Computed values

When V6MnIn in Pm-3, No. 200 is calculated with r²SCAN, the In 5p orbital occupancy per atom is 2.8 and the In 5p-band center vs. EF (occupied states) is -3.03 eV.
We ran r²SCAN on Na6SeO6 in R-3, No. 148 and found that its Se 4p orbital occupancy per atom is 1.5, its occupied Se 4p band centre relative to the VBM is -5.35 eV, its O 2p orbital occupancy per atom is 5.1 and its occupied O 2p band centre relative to the VBM is -1.63 eV.
We ran r2SCAN+rVV10 on Ba2Pd4BiSb3 in P-4m2, No. 115 and found that its Ba 5p orbital occupancy per atom is 6.0, its Ba 5p-band center vs. EF (occupied states) is -13.46 eV, its Pd 4d orbital occupancy per atom is 9.4, its Pd 4d-band center vs. EF (occupied states) is -3.11 eV, its Bi 6s orbital occupancy per atom is 1.8 and its Bi 6s-band center vs. EF (occupied states) is -11.05 eV.
We ran r²SCAN on FeRh2 in Cmmm and found that its Fe 3d orbital occupancy per atom is 6.4, its Fe 3d-band center vs. EF (occupied states) is -3.55 eV, its Rh 4d orbital occupancy per atom is 8.3 and its Rh 4d-band center vs. EF (occupied states) is -2.90 eV.
When NbCuGe2 in P4/nmm, No. 129 is calculated with r²SCAN, the Nb 4d orbital occupancy per atom is 4.5, the Nb 4d-band center vs. EF (occupied states) is -2.87 eV, the Cu 3d orbital occupancy per atom is 9.7, the Cu 3d-band center vs. EF (occupied states) is -3.85 eV, the Ge 4s orbital occupancy per atom is 1.3 and the Ge 4s-band center vs. EF (occupied states) is -9.59 eV.
When AgRuTeO6 in P-31c, No. 163 is calculated with r²SCAN, the Te 5p orbital occupancy per atom is 1.2, the occupied Te 5p band centre relative to the VBM is -6.67 eV, the O 2p orbital occupancy per atom is 4.9 and the occupied O 2p band centre relative to the VBM is -4.02 eV.
When five-layered modulated Ni2MnGa martensite in C2/m, No. 12 is calculated with r²SCAN, the Ni 3d orbital occupancy per atom is 8.9, the Ni 3d-band center vs. EF (occupied states) is -2.33 eV, the Mn 3d orbital occupancy per atom is 5.6, the Mn 3d-band center vs. EF (occupied states) is -2.91 eV, the Ga 4s orbital occupancy per atom is 1.3 and the Ga 4s-band center vs. EF (occupied states) is -7.76 eV.
When CoNi3Cu in R3m is calculated with r²SCAN, the Co 3d orbital occupancy per atom is 7.7, the Co 3d-band center vs. EF (occupied states) is -2.98 eV, the Ni 3d orbital occupancy per atom is 8.8, the Ni 3d-band center vs. EF (occupied states) is -2.23 eV, the Cu 3d orbital occupancy per atom is 9.8 and the Cu 3d-band center vs. EF (occupied states) is -3.09 eV.
When ThPtH in P2_1/m, No. 11 is calculated with r²SCAN, the H 1s orbital occupancy per atom is 1.1 and the H 1s-band center vs. EF (occupied states) is -5.00 eV.
When Sr2Cu2S3 in C2/m, No. 12 is calculated with r²SCAN, the Cu 3d orbital occupancy per atom is 9.8, the occupied Cu 3d band centre relative to the VBM is -2.01 eV, the S 3p orbital occupancy per atom is 5.3 and the occupied S 3p band centre relative to the VBM is -3.27 eV.
When samarium formate in R3m, No. 160 is calculated with r²SCAN, the Sm 5d orbital occupancy per atom is 1.1, the occupied Sm 5d band centre relative to the VBM is -3.80 eV, the H 1s orbital occupancy per atom is 0.8, the occupied H 1s band centre relative to the VBM is -5.50 eV, the C 2p orbital occupancy per atom is 2.0 and the occupied C 2p band centre relative to the VBM is -5.79 eV.
We ran r²SCAN on Y3InO in C2/c, No. 15 and found that its Y 4d orbital occupancy per atom is 1.8, its Y 4d-band center vs. EF (occupied states) is -2.10 eV, its In 5s orbital occupancy per atom is 1.2, its In 5s-band center vs. EF (occupied states) is -5.79 eV, its In 5p orbital occupancy per atom is 2.5 and its In 5p-band center vs. EF (occupied states) is -1.75 eV.
We ran r2SCAN+rVV10 on Cs4Ce3YSe8 in R-3m, No. 166 and found that its Cs 5p orbital occupancy per atom is 6.0, its occupied Cs 5p band centre relative to the VBM is -9.49 eV, its Ce 5d orbital occupancy per atom is 1.7, its Ce 4f orbital occupancy per atom is 1.2, its occupied Ce 4f band centre relative to the VBM is -0.24 eV and its Y 4d orbital occupancy per atom is 1.7.
When Ti2InS in R3m, No. 160 is calculated with r²SCAN, the Ti 3d orbital occupancy per atom is 3.1, the Ti 3d-band center vs. EF (occupied states) is -2.21 eV, the In 5s orbital occupancy per atom is 1.2, the In 5s-band center vs. EF (occupied states) is -5.58 eV, the In 5p orbital occupancy per atom is 2.3 and the In 5p-band center vs. EF (occupied states) is -2.71 eV.
We ran r²SCAN on ordered Ni3Sb0.8As0.2 in P4/mmm, No. 123 and found that its As 4s orbital occupancy per atom is 1.7, its As 4s-band center vs. EF (occupied states) is -12.74 eV, its As 4p orbital occupancy per atom is 3.7 and its As 4p-band center vs. EF (occupied states) is -5.76 eV.
When Rh8Ir2Pt in C2/m, No. 12 is calculated with r²SCAN, the Rh 4d orbital occupancy per atom is 8.1, the Rh 4d-band center vs. EF (occupied states) is -3.16 eV, the Ir 5d orbital occupancy per atom is 7.8, the Ir 5d-band center vs. EF (occupied states) is -3.83 eV, the Pt 5d orbital occupancy per atom is 8.8 and the Pt 5d-band center vs. EF (occupied states) is -3.93 eV.
We ran r²SCAN on Sc3AuGa2 in P4/mmm, No. 123 and found that its Ga 4p orbital occupancy per atom is 2.5 and its Ga 4p-band center vs. EF (occupied states) is -2.75 eV.
When Cu2CrF6 in Pnnm, No. 58 is calculated with r2SCAN+U, the Cu 3d orbital occupancy per atom is 9.5, the Cu 3d-band center vs. EF (occupied states) is -2.88 eV, the Cr 3d orbital occupancy per atom is 3.9, the Cr 3d-band center vs. EF (occupied states) is -4.13 eV, the F 2p orbital occupancy per atom is 5.7 and the F 2p-band center vs. EF (occupied states) is -6.06 eV.
We ran r2SCAN+rVV10 on CuBr3 in P-1, No. 2 and found that its Cu 3d orbital occupancy per atom is 9.5, its Cu 3d-band center vs. EF (occupied states) is -2.70 eV, its Br 4p orbital occupancy per atom is 5.3 and its Br 4p-band center vs. EF (occupied states) is -2.53 eV.
We ran r²SCAN on La3Pt2Cu4 in C2/m, No. 12 and found that its Cu 3d orbital occupancy per atom is 9.7 and its Cu 3d-band center vs. EF (occupied states) is -3.03 eV.
When Ni3Zn in I4/mmm, No. 139 is calculated with r²SCAN, the Ni 3d orbital occupancy per atom is 8.9, the Ni 3d-band center vs. EF (occupied states) is -2.08 eV, the Zn 3d orbital occupancy per atom is 10 and the Zn 3d-band center vs. EF (occupied states) is -7.41 eV.
When La2Ni2Pt5In in P4/mbm is calculated with r²SCAN, the Pt 5d orbital occupancy per atom is 9.0, the Pt 5d-band center vs. EF (occupied states) is -3.21 eV, the In 5s orbital occupancy per atom is 1.2, the In 5s-band center vs. EF (occupied states) is -5.91 eV, the In 5p orbital occupancy per atom is 2.2 and the In 5p-band center vs. EF (occupied states) is -3.22 eV.
When Pd7CuP2 in I4/mmm, No. 139 is calculated with r²SCAN, the Pd 4d orbital occupancy per atom is 9.2, the Pd 4d-band center vs. EF (occupied states) is -3.34 eV, the Cu 3d orbital occupancy per atom is 9.8, the Cu 3d-band center vs. EF (occupied states) is -1.92 eV, the P 3p orbital occupancy per atom is 3.4 and the P 3p-band center vs. EF (occupied states) is -5.62 eV.
When Hf3NiSb7 in Pnma is calculated with r²SCAN, the Hf 5d orbital occupancy per atom is 3.2, the Hf 5d-band center vs. EF (occupied states) is -2.64 eV, the Ni 3d orbital occupancy per atom is 8.9, the Ni 3d-band center vs. EF (occupied states) is -2.25 eV, the Sb 5s orbital occupancy per atom is 1.6 and the Sb 5s-band center vs. EF (occupied states) is -9.61 eV.